At the r²SCAN level, a (11-20)-oriented Hf2Ru5Ga2 surface (P3m1, trigonal) shows a r2SCAN molecular adsorption energy of N2 of -1.02 eV.